Simulation summary

PBEsol gives o-ZrO2 (Pca21) with Ge on 12.5% of cation sites in a clustered arrangement (stress-free, Zr28Ge4O64 cell, single domain, axis 1 the long one and 3 along the polarization as counted from fluorite) (remark: not checked against measurements) a C11 of 302 GPa, a C22 of 364 GPa, a C33 of 362 GPa, a C23 of 131 GPa, a C13 of 96 GPa and a C12 of 129 GPa.
r2SCAN gives an O atom (bonded to 3 In and 1 Zn; 3.31 Å from the defect) at interstitial H (charge +1; as a hydroxyl; nearest metals In at 2.4 Å, In at 2.7 Å, Zn at 2.8 Å, Ga at 2.8 Å and In at 2.9 Å) in amorphous form of InGaZnO4 (remark: not checked against measurements; a learned potential made the glass; without the cell's charged background, about 0.2 eV higher per unit of positive charge; with the core hole its sign may differ) an initial-state contribution to the O 1s binding energy shift from the average over O atoms in the defect-free film of -0.03 eV and a ΔE_B(O 1s, initial state) with respect to the same site in the defect-free cell of 0.14 eV.
r²SCAN + Landauer transport gives O at the Σ3 (112)[1-10] symmetric tilt grain boundary (coherent twin) in bcc Mo (interstitial, 8.22 solute atoms per nm²) (remark: this method missed its lab check on pure metals' clean boundaries; may not be converged) an excess specific resistance relative to the clean boundary of 0.56 fΩ m², a RA of 1.22 fΩ m², an average electron reflection coefficient of 59.4 % and a G/A (Landauer) of 0.4866 ×10¹⁵ S/m².
CCSD(T)//ωB97X-D3(BJ) gives the electron-attachment-induced fragmentation of vapor-phase TiCl3(NH3) into TiCl2(NH3)⁻ and neutral Cl (remark: not checked against measurements; some of this molecule's thresholds have a large triples correction; a ground state's spin is unsure) a reaction threshold energy from thermochemistry at 0 K of 4.08 eV.
rev-vdW-DF2 gives an adlayer of vtms on Al-terminated θ-CuAl2(001) (1.83 nm² cell, vtms: vinyltrimethylsilane, SiC5H12) (remark: not checked against measurements) a mean adsorption energy per adsorbate at 0.5 per nm² (negative values mean binding) of -1.46 eV, a mean adsorption energy per adsorbate at 1.1 per nm² (negative values mean binding) of -1.50 eV, a mean adsorption energy per adsorbate at 1.6 per nm² (negative values mean binding) of -1.53 eV, a mean adsorption energy per adsorbate at 2.2 per nm² (negative values mean binding) of -1.53 eV and a mean adsorption energy per adsorbate at 2.7 per nm² (negative values mean binding) of -1.49 eV.
LDA predicts that polar orthorhombic (Pca21) HfO2 with Sc on 6.25% of the cation sites and compensating vacancies on 1.56% of the O sites ((111) film at -2% biaxial strain, one quasi-random Hf30Sc2O63 cell, single domain, axis 1 the long one and 3 along the polarization as counted from fluorite) (remark: not checked against measurements) has a d33,eff of a clamped film along the film normal of -2.01 pm/V.
r2SCAN predicts that an O atom (bonded to 2 In and 1 Ga; 3.88 Å from the defect) at interstitial H (charge +1; as a hydroxyl; nearest metals Ga at 2.3 Å, Ga at 2.5 Å, Ga at 2.6 Å, In at 2.7 Å and In at 3.5 Å) in non-crystalline In–Ga–Zn oxide with [In]:[Ga]:[Zn] = 2:2:1 (remark: such values missed their lab check; a learned potential made the glass; includes a lasting rearrangement of the glass) has a nuclear quadrupole coupling constant C_Q of ¹⁷O of 6.59 MHz and an EFG tensor asymmetry of 0.33.
HSE06 gives a Fe dopant on a Ga site (Fe_Ga) in gallium nitride (charge -1, spin 2, about Cs symmetry, nucleus: Ga with 4 N at 1.92 to 1.96 Å, 3.15 Å from the atom with the most spin) (remark: the isotropic part lacks core polarization) a ⁶⁹Ga isotropic hyperfine coupling of 9.76 MHz and a b(⁶⁹Ga) (axial hf term, A∥ = a + 2b) of 0.73 MHz.
HSE06-D3(BJ)//r²SCAN+rVV10 gives the etch step (*O)3Si(OH) + H2O(g) → (*O)2Si(OH)2 + *OH (H2O breaking the Si-O back bond) on α-cristobalite SiO2(101) with 4.9 single silanols per nm² (1.63 nm² cell) (remark: r2SCAN+rVV10 missed its lab check on barriers) an activation energy from the adsorbed state of 1.76 eV, an E_TS relative to the separated reactants of 1.05 eV and a reverse barrier of 0.67 eV.
PBEsol ΔSCF on r²SCAN+rVV10 geometries predicts that an N atom (in C11H24N3Zr, which has no bond to the surface; bonded to 2 C and Zr; one of 2 alike) of reacted ZrCp(NMe2)3 (turned into C11H24N3Zr (with H from the slab, with no bond to the surface)) on Ru(0001) fully covered with fcc-site H (coverage 0.99 per nm²) (remark: not checked against measurements; other products may be lower; the hole is probably overscreened in this small cell; a charge-transfer final state, so the main line may lie higher) has a N 1s XPS chemical shift vs. N bonded to 2 C and Zr in gas-phase CpZr[N(CH3)2]3 (adsorbate-free surface work function added) of 1.56 eV.
rev-vdW-DF2//r²SCAN+rVV10 gives the reaction O-H* + MoCl5 → O-MoCl4* + HCl at a full inhibitor layer of (dimethylamino)trimethylsilane (bound by SiMe3(NMe2) + H* → SiC3H9* + C2H7N; 2.7 per nm²) on amorphous WO3 with 4.1 OH/nm² (model of the native oxide on W) (1.46 nm² cell) (remark: not checked against measurements; a product has no bond to the surface, and might desorb; a surface atom is drawn up, over an unknown barrier; may be too low, as electrons probably enter the slab's coarsely sampled conduction band; one patch of a glass that a learned potential made) a ΔE_rxn (separated reactants → separated products) of -0.23 eV.
r²SCAN+rVV10 on rescaled r²SCAN geometries gives H_i diffusion in trigonal ditantalum nitride [P-31m, No. 162] (remark: not checked against measurements; reaching this path from the most stable site may cost more) an energy barrier to diffusion parallel to the (001) plane uncorrected for zero-point vibrations of 0.47 eV and a ZPE-corrected (001) in-plane migration barrier (ZPE from r2SCAN) of 0.55 eV.
HISS predicts that interstitial C near the interface of SiO2 on the polar faces of 4H-SiC (1.0 Å into the amorphous SiO2 from interface 1, the Si face, (0001), of 4H-SiC against SiO2, bonded to 1 H + 1 O + 1 Si at charge +2, bonded to 1 O + 3 Si at charge -2) (remark: one site in one model; includes a wider rearrangement of the stack; the defect moves or rebonds away from this site; the same calculation in HSE06 missed its lab check) has a defect effective U parameter centered on charge state 0 of 4.45 eV and a defect effective U parameter centered on charge state -1 of -0.30 eV.
r²SCAN with half a core hole predicts that an O atom (neighbours Zn at 1.92 Å (which has 4 O), Zn at 2.09 Å (4 O), In at 2.25 Å (6 O), In at 2.36 Å (6 O)) in amorphous In-Zn oxide (In:Zn = 1:1) (defect-free, quenched sample 1, 1 eV broadening, energy scale calibrated to ZnO's measured peak) (remark: such values missed their lab check; a learned potential made the glass) has a X-ray absorption onset E_onset at the O K edge (0.25 Mb criterion) of 531.18 eV, a center of mass of the O K-edge XAS spectrum between 528 and 548 eV of 538.15 eV, an O K-edge XANES peak energy (peak 1 of 3) of 533.6 eV, an O K-edge photoabsorption peak location (no. 2 of 3) of 538.9 eV and a photon energy at the 3rd of 3 O K-edge absorption maxima of 542.6 eV.
r²SCAN on r²SCAN+rVV10 geometries predicts that a C atom (in CH3O3S; bonded to 3 H and S) of the adsorbed product of the step OH* + MeSO3H → O3SMe* + H2O on hydroxyl-terminated wurtzite ZnO(0001) with bridging OH at a surface density of 5.6 nm⁻² (coverage 0.92 per nm²) (remark: the slab has an unscreened polarization field; the product may have lower forms) has a Bader charge on C in the ground state of -0.18 e, a Bader charge of C with the core hole (hole charge included) of -1.18 e and a screening electrons gained by the adsorbate with the core hole (Bader count, which overstates charge transfer) of 0.15.
RPBE-D3//r²SCAN+rVV10 predicts that HCHO adsorbate on non-crystalline HfO2 with an areal density of 6.7 OH groups per nm² (coverage 0.84 per nm², reacted: CH3O2 (with OH from the surface, on Hf)) (remark: not checked against measurements; one small patch, and a learned potential made the glass; other products may be lower) has an energy of reactive adsorption from the gas phase, negative for exothermic adsorption of -0.85 eV.
PBEsol on rescaled r²SCAN geometries predicts that one O atom captured by the Al monovacancy in cubic cobalt aluminide [Pm-3m, No. 221] (remark: not checked against measurements; run without spin, though r2SCAN would give the crystal moments; run without spin, though it lies lower with spin) has a common logarithm of the vacancy content per matrix atom that puts half of the O in O–vacancy complexes at 100 °C of -28.1, a common logarithm of the vacancy content per matrix atom that puts half of the O in O–vacancy complexes at 400 °C of -16.0 and a common logarithm of the vacancy content per matrix atom that puts half of the O in O–vacancy complexes at 800 °C of -10.3.
HSE06+rVV10 on r²SCAN+rVV10 geometries gives one Ni atom on free-standing graphene with a single C vacancy, at 2% biaxial tension (remark: not checked against measurements; leaving the opening costs more) a trans-sheet penetration energy barrier measured from the as-landed position of 1.72 eV.
PW6B95-D3(BJ)//ωB97X-D3(BJ) gives the gas-phase reaction CoCp2 + Si(NH2)4 → Co(NHSi(NH2)3)Cp + CpH (second reactant: a molecular model of an amino group; surface modeled: silicon nitride) (remark: not checked against measurements; the new group bends back onto the metal, which a surface may not allow; a ground state's spin is unsure) a ΔH_rxn at 298 K of 83.8 kJ mol⁻¹.
DLPNO-CCSD(T)/CBS//B3LYP-D4 plus ωB97M-V/SMD solvation predicts that the aqueous cleavage of the Ge-H bond of Ge(SiH3)(OH)2-H (a cluster model of SiGe) by F⁻ (3 further explicit waters, etchant at 1 mol/L, associative path) (remark: this method missed its lab check; no saddle was found, so a constrained structure stands in for it; in ωB97M-V/SMD it lies below a neighboring minimum, so is no barrier from that side) has a G_rel(TS2) at 25 °C (Ge–H bond rupture, isolated reactants = 0) of 140.7 kJ mol⁻¹.
r²SCAN-D4//ωB97X-D3(BJ) gives the gas-phase ligand exchange Ir(CH2CHCH2)(CO)3 + Si2H6 → IrH(CO)3 + CH2CHCH2SiH2SiH3 (remark: not checked against measurements; part of the path wasn't followed, so the barrier may be higher; one step's saddle wasn't found in DFT) a TS enthalpy at 298 K relative to separated reactants (singlet pathway, step 2 of 2) of 92.7 kJ mol⁻¹.
PBEsol gives diffusion of the Ge interstitial or interstitialcy along the Σ19 (331)[1-10] symmetric tilt grain boundary in diamond-cubic Si (charge 0) (remark: not checked against measurements) an energy barrier to migration along [1-10] of 0.06 eV, an energy barrier to migration along [11-6] of 1.41 eV, an excess migration barrier over bulk for the easiest direction of -0.45 eV and a migration barrier in the easiest direction minus the bulk's, plus the segregation energy of -1.59 eV.
transition-state theory on r²SCAN+rVV10 gives (1,3-cyclohexadiene)(p-cymene)ruthenium adsorbed on a full inhibitor layer of acetylacetone (enol) (bound by Hacac + NH2* → C5H7O2* + NH3; 3.4 per nm²) on amorphous Si3N4 film surface with NH2 and NH site densities of 4.3 and 4.3 nm⁻², respectively (1.16 nm² cell, gas at 10 Pa) (remark: not checked against measurements; one patch of a glass that a learned potential made; the slab has a lower form; with estimated vibrations) a base-10 logarithm of the equilibrium fractional coverage of the intact adsorbate at 250 °C, without reactions of -8.0.
r²SCAN+rVV10 predicts that an unsupported 6-cation-layer ZrO2 (010) slab cleaved from the antipolar Pbca phase (indexed on a 10.1 × 5.3 × 5.1 Å cell, at +3% biaxial strain, bare) (remark: not checked against measurements; it may have no barrier to the lower form; only metastable) has an abs. IP polar displacement, cations vs. anions, film center of 0.063 Å and a magnitude of the relative cation–anion displacement along the surface normal in the middle of the slab of 0.000 Å.
HSE06-D3(BJ)//r²SCAN+rVV10 predicts that the reaction O-H* + MoCl5 → O-MoCl4* + HCl at a full inhibitor layer of bis(dimethylamino)dimethylsilane (bound by SiMe2(NMe2)2 + H* → SiC4H12N* + C2H7N; 3.1 per nm²), less one molecule per cell, on amorphous Ta2O5 surface bearing 4.7 OH groups per nm² (1.27 nm² cell) (remark: not checked against measurements; an unconfirmed saddle; one patch of a glass that a learned potential made; other bonds change too; the adsorbed precursor is ionized, so this holds only at about one per cell; the slab has a lower form) has an activation barrier from the adsorbed state of 0.26 eV.
optB88-vdW//rev-vdW-DF2 predicts that Co(iPr-amd) adsorbed on Co/Si-terminated CoSi(100) (iPr-amd: N,N'-diisopropylacetamidinate) (remark: the same calculation in rev-vdW-DF2 missed its lab check) has a formation energy relative to Co(s), CH4(g), NH3(g) and H2(g) of 5.22 eV.
PBEsol predicts that the band of the antisymmetric C-H stretch of CH3 bonded to Si (6 modes per cell) at the reacting site after the step Si-H* + SiMe3(NMe2) → Si-SiMe3* + HNMe2 on (2×1)-reconstructed Si0.5Ge0.5(100) surface with each dimer atom capped by a single H (1.2 nm² cell) (remark: not checked against measurements; one random arrangement of the alloy; the product may have lower forms; rough, from few k-points) has a per-cell infrared absorption intensity summed over x and y in the surface plane of 18 km/mol.
harmonic transition-state theory on optB88-vdW//rev-vdW-DF2 predicts that SiClI* dissociation to SiCl* + I* on Si-terminated IrSi(011) (cell axes ordered b < a < c) (remark: the same calculation in rev-vdW-DF2 missed its lab check on barriers; no saddle, as the path falls straight to the products) has a log10 of the forward rate coefficient in s⁻¹ at 200 °C of 8.5, a log10 of the forward rate coefficient in s⁻¹ at 300 °C of 9.3, a log10 of the forward rate coefficient in s⁻¹ at 400 °C of 9.8 and a log10 of the reverse rate constant in s⁻¹ at 300 °C, per site at unit coverages of 9.7.
a collision-limit estimate on PBE0-D3(BJ) gives the gas-phase reaction RhI3 → RhI2 + I (remark: not checked against measurements; a ground state's spin is unsure) a log10 of the upper limit to the high-pressure-limit rate constant (s⁻¹) at 200 °C of -1.4, a log10 of the upper limit to the high-pressure-limit rate constant (s⁻¹) at 300 °C of 1.7 and a log10 of the upper limit to the high-pressure-limit rate constant (s⁻¹) at 400 °C of 3.9.
r2SCAN predicts that a Cu dopant on an Al site (Cu_Al) in rhombohedral lanthanum aluminate (in its lowest form at each charge) (remark: rough, as the host's stress is far from linear; the supercell may bias an open shell's anisotropy; not checked against measurements) has a minimum principal component of the elastic dipole tensor for q = 0 (positive = expansive) of 3.7 eV, an intermediate principal elastic dipole component, charge 0 (sign convention: positive = expansive) of 5.3 eV and a maximum eigenvalue of the elastic dipole tensor P_ij for q = 0 (positive = expansive) of 5.3 eV.
CCSD(T)//ωB97X-D3(BJ) predicts that the gas-phase dissociative electron attachment e⁻ + ReO2(OH) → ReO(OH)⁻ + O (remark: not checked against measurements; some of this molecule's thresholds have a large triples correction) has a reaction threshold energy from thermochemistry at 0 K of 5.19 eV.
PBE0-D3(BJ)/SMD//B3LYP-D4 gives Zr-O bond breaking by HF2⁻(aq) in ZrO2 modeled as a ZrF3-OZr(OH)3 cluster (3 further explicit waters, etchant at 1 mol/L, a path on which the metal first binds the new group) (remark: this method missed its lab check; the metal has fewer neighbors than in many solids, so may react far more easily than its film; the metal may hold too few waters; ωB97M-V's barriers on metals are below measured ones; forms with a further bridge, which can be much lower, were left out) a ΔG‡ at 25 °C (maximum rise in G from the reactants or any prior minimum) of 50.4 kJ mol⁻¹ and a lg(k/s⁻¹) per bond from Eyring theory at 25 °C and c(etchant) = 1 mol/L of 4.0.